{"formula": "intermetallic Hg3Ag", "sg": "Pmm2, orthorhombic", "xc": "WC", "remark": "doubtful: it relaxed to a cell whose proportions differ from the given one's by over 8%", "E_f [eV atom⁻¹]": -0.10}